Simulation summary

At the TASK level, an amorphous Al2O3/bixbyite In2O3(001) heterostructure containing a near-interface Sn_In center with extra H (0.9 Å deep in bixbyite-phase In2O3, relative to interface 1) (remark: one site in one model; shallow levels aren't counted) shows a most stable charge state from the valence-band maximum to the conduction-band minimum of bixbyite In2O3 of 2 e.